Simulation summary

F-covered α-cristobalite SiO2(101), 4.9 F per nm², ligand transfer F* + AlCl3 → Cl* + AlFCl2, which hands Cl to a top Si atom (originally bonded to 3 O and 1 F), A = 1.63 nm² per surface cell
functional: transition-state theory on r2SCAN+rVV10
remark: this method missed its lab check on barriers; a higher saddle may lie on the way; the products lie above the transition state
log10 of the gas-surface reaction rate per open site in s⁻¹ at 1 Torr and 150 °C, gas phase as the initial state: -2.2
log10 of the gas-surface reaction rate per open site in s⁻¹ at 1 Torr and 250 °C, gas phase as the initial state: -1.7
log10 of the gas-surface reaction rate per open site in s⁻¹ at 1 Torr and 350 °C, gas phase as the initial state: -1.3
base-10 logarithm of the forward rate constant in s⁻¹ at 150 °C, with the adsorbed state as the initial state: 1.6
base-10 logarithm of the forward rate constant in s⁻¹ at 250 °C, with the adsorbed state as the initial state: 3.6
base-10 logarithm of the forward rate constant in s⁻¹ at 350 °C, with the adsorbed state as the initial state: 4.9

otherwise Cl-covered Si(001)-2×1, reaction SiH2Br2(g) → SiH2Br* + Br* (dissociative adsorption) at the two atoms of one dimer (bare Si and bare Si), 2.36 nm² cell
functional: transition-state theory on HSE06-D3(BJ)//r2SCAN+rVV10 with a ωB97M-V cluster correction
remark: r2SCAN+rVV10 missed its lab check on barriers
common logarithm of the reaction rate in s⁻¹ per open site under 1 Torr of reactant gas at 600 °C: 4.4
common logarithm of the reaction rate in s⁻¹ per open site under 1 Torr of reactant gas at 800 °C: 3.7
common logarithm of the reaction rate in s⁻¹ per open site under 1 Torr of reactant gas at 1000 °C: 3.4
log_10 k(400 °C) for barrier crossing by the adsorbed reactant (k in s⁻¹): 10.7
log_10 k(600 °C) for barrier crossing by the adsorbed reactant (k in s⁻¹): 11.0
log_10 k(800 °C) for barrier crossing by the adsorbed reactant (k in s⁻¹): 11.2

Si(001)-2x1:H, reaction Si2H6(g) + H* → SiH3* + SiH4(g) (exchange with a surface group; the two bonds swap partners) at a surface Ge atom next to Ge, lateral cell area of 2.36 nm²
functional: transition-state theory on RPBE//r2SCAN+rVV10
remark: not checked against measurements
common logarithm of the barrier-crossing frequency per free site, in s⁻¹, from the gas at 1 Torr and 400 °C: -16.3
common logarithm of the barrier-crossing frequency per free site, in s⁻¹, from the gas at 1 Torr and 600 °C: -11.8
common logarithm of the barrier-crossing frequency per free site, in s⁻¹, from the gas at 1 Torr and 800 °C: -8.9
common logarithm of the barrier-crossing frequency per free site, in s⁻¹, from the gas at 1 Torr and 1000 °C: -6.9

otherwise H-passivated Ge(110) surface, reaction SiH2Cl2(g) → SiHCl2* + H* (dissociative adsorption) at two bonded surface atoms (bare Ge and bare Ge), lateral cell area of 1.36 nm²
functional: transition-state theory on HSE06-D3(BJ)//r2SCAN+rVV10 with a ωB97M-V cluster correction
remark: r2SCAN+rVV10 missed its lab check on barriers
common logarithm of the barrier-crossing frequency per free site, in s⁻¹, from the gas at 1 Torr and 300 °C: -3.5
common logarithm of the barrier-crossing frequency per free site, in s⁻¹, from the gas at 1 Torr and 400 °C: -2.8
common logarithm of the barrier-crossing frequency per free site, in s⁻¹, from the gas at 1 Torr and 500 °C: -2.3
base-10 logarithm of the rate constant (s⁻¹) at 300 °C, with the adsorbed state as the initial state: 3.4
base-10 logarithm of the rate constant (s⁻¹) at 400 °C, with the adsorbed state as the initial state: 4.6
base-10 logarithm of the rate constant (s⁻¹) at 500 °C, with the adsorbed state as the initial state: 5.5

GaF3(01-12) at its fivefold site, ligand transfer F* + SiCl4 → Cl* + SiFCl3, which hands Cl to a top Ga atom (originally bonded to 5 F), 2.01 nm² cell
functional: transition-state theory on RPBE//r2SCAN+rVV10
remark: r2SCAN+rVV10 missed its lab check on barriers; this method's largest rise lies between other states
log10 of the gas-surface reaction rate per open site in s⁻¹ at 1 Torr and 150 °C, gas phase as the initial state: -11.9
log10 of the gas-surface reaction rate per open site in s⁻¹ at 1 Torr and 250 °C, gas phase as the initial state: -9.6
log10 of the gas-surface reaction rate per open site in s⁻¹ at 1 Torr and 350 °C, gas phase as the initial state: -7.9

H-covered 4H-SiC(0001) with bilayer steps, reaction SiCl2(g) + H* → SiHCl2* (insertion in a surface bond) at a surface C atom at a step's edge, 2.62 nm² cell
functional: transition-state theory on ωB97M-V//r2SCAN+rVV10
remark: not checked against measurements
common logarithm of the barrier-crossing frequency per free site, in s⁻¹, from the gas at 1 Torr and 1100 °C: -5.7
common logarithm of the barrier-crossing frequency per free site, in s⁻¹, from the gas at 1 Torr and 1350 °C: -4.4
common logarithm of the barrier-crossing frequency per free site, in s⁻¹, from the gas at 1 Torr and 1600 °C: -3.4
base-10 logarithm of the rate constant (s⁻¹) at 1100 °C, with the adsorbed state as the initial state: 3.1
base-10 logarithm of the rate constant (s⁻¹) at 1350 °C, with the adsorbed state as the initial state: 4.5

bare rutile SnO2(110), etch step CH3Cl(g) → CH3 (on 1 O) + Cl (on 1 Sn) (CH3Cl breaking its C-Cl bond), 1.29 nm² cell
functional: transition-state theory on rev-vdW-DF2//r2SCAN+rVV10
remark: not checked against measurements; sensitive to the slab's thickness
log10 of the elementary-step rate per free surface site in s⁻¹ from the gas at p = 1 Torr and T = 250 °C: -1.5
log10 of the elementary-step rate per free surface site in s⁻¹ from the gas at p = 1 Torr and T = 600 °C: -0.2
log10 of the forward rate constant (s⁻¹) at 25 °C, starting from the adsorbed reactant: -6.3
log10 of the forward rate constant (s⁻¹) at 250 °C, starting from the adsorbed reactant: 1.5
log10 of the forward rate constant (s⁻¹) at 600 °C, starting from the adsorbed reactant: 5.6

fluorinated anatase TiO2 (101) slab with 10.3 F atoms per square nanometre, ligand transfer F* + TiCl4 → Cl* + TiFCl3, which hands Cl to a top Ti atom (originally bonded to 4 O and 2 F), A = 1.16 nm² per surface cell
functional: transition-state theory on r2SCAN+rVV10
remark: this method missed its lab check on barriers; a lower path may exist
log10 of the gas-surface reaction rate per open site in s⁻¹ at 1 Torr and 150 °C, gas phase as the initial state: -4.4
log10 of the gas-surface reaction rate per open site in s⁻¹ at 1 Torr and 250 °C, gas phase as the initial state: -3.4
log10 of the gas-surface reaction rate per open site in s⁻¹ at 1 Torr and 350 °C, gas phase as the initial state: -2.7
base-10 logarithm of the forward rate constant in s⁻¹ at 150 °C, with the adsorbed state as the initial state: 2.7
base-10 logarithm of the forward rate constant in s⁻¹ at 250 °C, with the adsorbed state as the initial state: 4.4
base-10 logarithm of the forward rate constant in s⁻¹ at 350 °C, with the adsorbed state as the initial state: 5.5

β-phase Si3N4(0001) with surface group densities of 6.0 nm⁻² (NH2) and 6.0 nm⁻² (NH), reaction N-SiH3* + NH3 → N-SiH2(NH2)* + H2 (co-reactant's ligand exchange; following N-H* + SiH3(NiPr2) → N-SiH3* + HNiPr2; the grafted Si is bonded to one NH of the surface), lateral cell area of 1.50 nm²
functional: transition-state theory on r2SCAN+rVV10
remark: this method missed its lab check on barriers
common logarithm of the barrier-crossing frequency per free site, in s⁻¹, from the gas at 1 Torr and 100 °C: -14.7
common logarithm of the barrier-crossing frequency per free site, in s⁻¹, from the gas at 1 Torr and 200 °C: -11.5
common logarithm of the barrier-crossing frequency per free site, in s⁻¹, from the gas at 1 Torr and 300 °C: -9.4
common logarithm of the barrier-crossing frequency per free site, in s⁻¹, from the gas at 1 Torr and 400 °C: -7.9
base-10 logarithm of the rate constant (s⁻¹) at 100 °C, with the adsorbed state as the initial state: -8.4
base-10 logarithm of the rate constant (s⁻¹) at 200 °C, with the adsorbed state as the initial state: -4.7